Simulation summary

compound & symmetry & case & theory & remark & result \\
\hline
Cl2 + In(OH)2(AsH2)(H2O) → AsH2Cl + InCl(OH)2(H2O) (in water) & - & in pure water, 1 M undissociated molecules, continuum solvation only & PBE0-D3(BJ)/SMD//B3LYP-D4 & checked against only a few measurements & Gibbs energy of reaction at 25 °C -252.6 kJ/mol \\
nitrogen vacancy near the Si3N4/Si(111) interface & - & at a depth of 4.2 Å in amorphous Si3N4 from interface 2, 3-fold coordinated by Si & HSE & one site in one model & net spin moment (charge state +1) 0.00 μB; shortest distance across the vacancy, Si-Si (charge state +1) 2.46 Å \\
Si(100)-(2×1), with one NH2 and one H on each dimer, and every NH2 on the same side of the row & - & etch step (*Si)2(*SiH)Si(NH2) + HF(g) → (*Si)2(*SiH)SiF + NH3(g) (HF replacing NH2), 1.18 nm² cell & HSE06-D3(BJ)//r2SCAN+rVV10 with a CCSD(T) cluster correction & not checked against measurements & adsorption energy before reaction (negative if bound) -0.65 eV; reaction energy (from the separated reactants to the separated products) -0.78 eV; reaction energy (from the separated reactants to the adsorbed products, before desorption) -1.12 eV; desorption energy of the gaseous product 0.34 eV \\
β-Si3N4(0001) with 6.0 NH2 and 6.0 NH per nm² & - & reaction N-H* + SiH2Cl2 → N-SiH2Cl* + HCl (first ligand exchange), 1.50 nm² cell & transition-state theory on r2SCAN+rVV10 & this method missed its lab check on barriers; the products lie above the transition state; the saddle may be that of another motion & log10 of the rate of crossing the barrier in s⁻¹ (from the gas at 1 Torr, per free site, 100 °C) 2.0; log10 of the rate of crossing the barrier in s⁻¹ (from the gas at 1 Torr, per free site, 200 °C) 1.5; log10 of the rate of crossing the barrier in s⁻¹ (from the gas at 1 Torr, per free site, 300 °C) 1.3; log10 of the rate of crossing the barrier in s⁻¹ (from the gas at 1 Torr, per free site, 400 °C) 1.1; log10 of the rate constant of crossing the barrier in s⁻¹ (from the adsorbed state, 100 °C) 8.2; log10 of the rate constant of crossing the barrier in s⁻¹ (from the adsorbed state, 200 °C) 9.1 \\
alpha-Al2O3 & R-3c & H(i)–O(i) center, charge -1, atom: Al with 7 O at 1.87 to 2.26 Å, 1.9 Å from the defect & r2SCAN ΔSCF & such values missed their lab check, which had only other elements & core-level Al 2p binding-energy shift (relative to the perfect crystal) -0.32 eV; initial-state part of the Al 2p shift (relative to the perfect crystal) -0.26 eV; final-state (screening) part of the Al 2p shift (relative to the perfect crystal) -0.06 eV \\
F–H bond cleavage in adsorbed HF on Ir(111), leaving F* and H* & - & - & rev-vdW-DF2 & not checked against measurements & reaction energy (each species adsorbed separately) -0.08 eV \\
4H-SiC slab with SiO2-covered polar surfaces & - & Si atom (bonded to 1 O at 1.69 Å, 1 H at 1.72 Å and 3 C at 1.90 to 1.91 Å; bonded to the added H; 0.8 Å into the 4H-SiC from the interface at the Si face (0001) of 4H-SiC) at interstitial H (charge -1; 2.5 Å into the 4H-SiC from the interface at the Si face (0001) of 4H-SiC) in a stack & HSE & one small model of the interface & intrinsic-atomic-orbital (IAO) charge of Si (ground state) 1.22 e \\
fluorinated monoclinic HfO2(-111) surface (18.3 F/nm²) & - & O atom (bonded to H and C; donating an H bond to F) of intact adsorbed HCOOH, at a coverage of 0.76/nm² & r2SCAN ΔSCF on r2SCAN+rVV10 geometries & its lab check passed, but had no case like this; the surface is metastable, as it has a lower form; a bond of the surface opens & core-level O 1s binding energy (from the vacuum level of the adsorbate-free surface, calibrated to one measured line) 540.98 eV; core-level O 1s binding-energy shift (relative to the substrate's own line) 3.14 eV; initial-state part of the O 1s shift (relative to the substrate's own line) 1.34 eV; final-state (screening) part of the O 1s shift (relative to the substrate's own line) 1.80 eV \\
wurtzite ZnO & - & Ga(Zn)–Mg(Zn) center, q = +1 & r²SCAN & - & Bader charge of O (one atom 4.6 Å from the defect's centre) -1.27 e; Bader charge of Zn (mean over 2 atoms 4.6 Å from the defect's centre) 1.27 e \\
amorphous indium-zinc oxide (1:3 In:Zn) & - & In atom (bonded to 5 O; 3.95 Å from the defect) at interstitial H (charge -1; as H on metal; nearest metals Zn at 1.7 Å, Zn at 1.8 Å, In at 2.7 Å, Zn at 2.7 Å and Zn at 2.9 Å) & r²SCAN & not checked against measurements; a learned potential made the glass; usually not the lowest form at this charge; without the cell's charged background, about 0.2 eV higher per unit of positive charge; with the core hole its sign may differ & initial-state In 1s binding-energy shift (relative to its element's mean in the defect-free film) 0.21 eV; initial-state In 1s binding-energy shift (relative to the same atom without the defect) -0.09 eV \\
dissociation of adsorbed PF2O into adsorbed PFO and F on Rh(111) & - & - & harmonic transition-state theory on RPBE//rev-vdW-DF2 & - & log10 of the forward rate constant in s⁻¹ (200 °C) -0.7; log10 of the forward rate constant in s⁻¹ (300 °C) 1.7; log10 of the forward rate constant in s⁻¹ (400 °C) 3.3; log10 of the backward rate constant in s⁻¹ (300 °C, per site at unit coverages) 7.3 \\
polar Pca2₁ orthorhombic ZrO2 & - & (111) film, biaxial in-plane strain of +3% & r²SCAN & not checked against measurements & lattice constant a 5.361 Å; lattice constant b 5.137 Å; lattice constant c 5.142 Å \\
O⁻ production by DEA to gas-phase SbOBr3 with SbBr3 as the neutral fragment & - & - & PBE0-D3(BJ)//ωB97X-D3(BJ) & not checked against measurements & thermochemical threshold energy at 0 K 0.89 eV \\
amorphous phase of In-Ga-Zn-O with 5:1:6 cation stoichiometry & - & In atom (bonded to 5 O; to 6 O without the defect; 2.34 Å from the defect) at an O vacancy (charge 0; the missing O was bonded to 3 In and 1 Zn; nearest metals In at 1.5 Å, Zn at 1.8 Å, In at 2.3 Å, In at 2.9 Å and Zn at 3.3 Å) & r²SCAN & such values missed their lab check, which had only other elements; a learned potential made the glass & quadrupole coupling C_Q of ¹¹⁵In 259 MHz; field-gradient asymmetry η 0.62 \\
HfO2 + 12.5 at.% In + 12.5 at.% Ta (cation basis), orthorhombic Pbca, antipolar & - & cell and ions relaxed to zero stress, single Hf24In4Ta4O64 SQS cell & HSE06 on r2SCAN+rVV10 geometries & not checked against measurements & calculated band gap (counting any defect levels) 5.20 eV \\
cubic Y2O3 & Ia-3 & point defect Ni(Y), most favourable atomic arrangement for each defect charge & HSEsol & the supercell may bias an open shell's anisotropy; not checked against measurements & lowest principal value of the elastic dipole (positive if it expands the crystal) (charge 0) -18.7 eV; middle principal value of the elastic dipole (positive if it expands the crystal) (charge 0) -12.1 eV; highest principal value of the elastic dipole (positive if it expands the crystal) (charge 0) -9.7 eV \\
Si dangling bond (backed by two Si and one O) with added H near the interface of SiO2 on Si(001) (model 3) & - & depth in Si = 0.8 Å, relative to interface 2 & r²SCAN & one site in one model; shallow levels aren't counted; a lower structure may be missing & stable charge across the gap of Si 0.00 e \\
elementary step Al(Me-amd)(C2H5)* → Al(C2H5)* + Me-amd* on the Al/Ir-terminated IrAl (110) facet & - & Me-amd: N,N'-dimethylacetamidinate & r2SCAN+rVV10//rev-vdW-DF2 & this method puts whole depositions too far uphill & reaction energy (each species adsorbed separately) -0.04 eV \\
symmetric Σ9 (221)[1-10] tilt boundary with Cu-for-Ni substitution in NiAl (CsCl prototype) & - & 1.35 at/nm² of solute & LAK + Landauer transport & the same calculation in r2SCAN missed its lab check on pure metals' clean boundaries; a lower structure may exist; may not be converged & specific resistance added to the clean boundary's -0.040 fΩ m²; specific resistance 1.14 fΩ m²; mean electron reflection probability 54.6 %; Landauer conductance per area 0.4803 ×10¹⁵ S/m² \\
polar orthorhombic (Pca21) ZrO2 with Tb on 6.25% of the cation sites and compensating vacancies on 1.56% of the O sites & - & stress-free, one quasi-random Zr30Tb2O63 cell, single domain, axis 1 the long one and 3 along the polarization as counted from fluorite & HSE & not checked against measurements & piezoelectric constant d33 -0.7 pm/V; piezoelectric constant d31 -2.0 pm/V; piezoelectric constant d32 -2.9 pm/V; piezoelectric constant d15 -1.5 pm/V; piezoelectric constant d24 9.6 pm/V; piezoelectric constant d33,f of a clamped film (along c) -2.27 pm/V \\
clean anatase TiO2(101) surface & - & etch step *TiBr2 + HBr(g) → *TiBr2-Br + H (on 1 O) (HBr splitting its H-Br bond; once the site has reacted with 2 HBr), supercell cross-section 1.16 nm² & r2SCAN+rVV10 & the reference surface relaxed to a lower form; the site starts with other ligands than the equation's & calculated gap of the thin slab with its surface states (before the step) 2.00 eV \\
O vacancy with 2 added H atoms near the amorphous HfO2/amorphous InGaZn4O7 interface & - & a-InGaZn4O7 side of interface 1, d = 1.8 Å & HSE & one site in one model; a lower structure may be missing; the passivant doesn't stay bonded at the defect; binding against interstitial H probably comes from the glass's unlike sites, not an attraction; not checked against measurements & binding energy (positive if bound) relative to 2 separate atoms of interstitial H 5.8 Å into the amorphous InGaZn4O7 (Fermi level at mid-gap of amorphous InGaZn4O7) 0.84 eV \\
Be-Hf co-doped wurtzite AlN with 16.7% Be and 16.7% Hf on the cation sites & - & cell and ions relaxed to zero stress, single Al32Be8Hf8N48 SQS cell & HSE06 on r2SCAN+rVV10 geometries & this method missed its lab check & calculated band gap (counting any defect levels) 3.68 eV \\
Ni3 Sb1 & Pmmn & r²SCAN geometry, a < c < b setting & r2SCAN+SOC + Boltzmann transport with a constant mean free path & the same calculation in r2SCAN missed its lab check & apparent carrier density from the size of the mean Hall coefficient at 295 K 44.2 ×10²² cm⁻³; Hall mobility at 295 K per nm of mean free path 0.162 cm²/(V s) \\